Calculated properties

PbUSe3 [Pnma, orthorhombic] was studied in r2SCAN+rVV10, where its density ρ equals 8.34 g/cm3 and its cohesive energy Ec equals 4.61 eV atom⁻¹.
Within PBE, half-Heusler LaPtBi is found to have a density ρ of 10.64 g/cm3, a formation energy with respect to competing phases of -75 meV per atom, a cohesive energy Ec of 5.14 eV atom⁻¹ and an electronic DOS g(EF) of 0.01 per eV per atom.
Within PBE, BaCuAu [P-6m2, hexagonal] is found to have a density ρ of 8.12 g/cm3, a formation energy with respect to competing phases of 43 meV per atom, a cohesive energy Ec of 3.27 eV atom⁻¹ and an electronic DOS g(EF) of 0.35 per eV per atom.
Within r2SCAN+rVV10, PdCuPb [P63/mmc] is found to have a density ρ of 12.32 g/cm3, a formation energy with respect to competing phases of 200 meV per atom, a cohesive energy Ec of 3.89 eV atom⁻¹ and an electronic DOS g(EF) of 0.39 per eV per atom.
alpha-MgPd3 [I4/mmm] was studied in r2SCAN, where its density ρ equals 9.40 g/cm3, its formation energy with respect to competing phases equals -9 meV per atom, its cohesive energy Ec equals 3.97 eV atom⁻¹ and its electronic DOS g(EF) equals 0.93 per eV per atom.
AcAlSi [P-6m2, hexagonal] was studied in r2SCAN, where its density ρ equals 6.20 g/cm3, its formation energy with respect to competing phases equals -41 meV per atom, its cohesive energy Ec equals 4.58 eV atom⁻¹ and its electronic DOS g(EF) equals 0.21 per eV per atom.
Sr2O(O2) [C2/m, monoclinic] was studied in r2SCAN+rVV10, where its density ρ equals 4.89 g/cm3, its formation energy with respect to competing phases equals 32 meV per atom and its cohesive energy Ec equals 4.97 eV atom⁻¹.
Within r2SCAN+rVV10, Li2HgO2 [I4/mmm, tetragonal] is found to have a density ρ of 7.22 g/cm3, a formation energy with respect to competing phases of 100 meV per atom and a cohesive energy Ec of 3.32 eV atom⁻¹.